Within optB88-vdW, Cu2VTe3S (space group Cm) (remark: doubtful: it includes the strain energy of another functional's geometry) is found to have an energy relative to the composition-weighted average of Cu2VS4 and Cu2VTe4 in their P-42m forms of -13.83 meV atom⁻¹.
Li4OBr2 (space group I4/mmm) was studied in PBEsol+D3, where its lowest q = 0 optical phonon frequency ν_opt (minus sign if imaginary) equals 92.52 cm-1.
HfNb5Pd2 (space group Immm) was studied in PBEsol (remark: without LO-TO splitting), where its highest optical phonon frequency at Γ equals 225 cm-1.
Cu3AuSn2 (space group P-3m1) was studied in LDA, where its volume per atom equals 16 Å^3/atom.
SrZnS2O8 (space group P-3m1) was studied in HSE06, where its formation energy per atom equals -1.9 eV/atom.
HfMn2Pt9 (space group P-3m1) was studied in LDA, where its total magnetic moment per atom equals 0.7 Bohr magnetons per atom.
Cs2TiCl4Br2 (space group C2/m) was studied in HSE06, where its computed VBM–CBM gap equals 3.1 eV.
Be2Hg2Zn3Te7 (space group R3m) was studied in PET-OMat-S (machine-learned potential), where its lowest q = 0 optical phonon frequency ν_opt (minus sign if imaginary) equals 12.61 cm-1.
Within r²SCAN+SOC, MgTiZn (space group P4/nmm) is found to have a volume per atom of 17 Å^3/atom.
Within PET-OMat-S (machine-learned potential), Hf3NbC2N2 (space group P4/mmm) is found to have a lowest q = 0 optical phonon frequency ν_opt (minus sign if imaginary) of 103.3 cm-1.
Au2ZnGe (space group Fm-3m) was studied in HSEsol, where its computed VBM–CBM gap equals 0.0 eV.
Within PBEsol, Rh2Ni (space group Immm) is found to have a computed VBM–CBM gap of 0.0 eV.